Simulation summary

| Crystal | Symmetry | System | Method | M_tot(with vacancy) − M_tot(pristine) [Bohr magnetons] |
|---|---|---|---|---|
| WMnMg2O6 | R3, rhombohedral | V_O^× | r²SCAN | 0.00 |